Computed values

## Σ5 (210)[001] symmetric tilt CSL boundary in L1₂ Al3Sc with Sc substituted by Mo, most energetically favourable site, 1 impurity atom per 1.12 nm²
r²SCAN results
shortest Mo-Al distance from the solute: 2.65 Å
V_Voronoi of the Mo solute: 16.4 Å3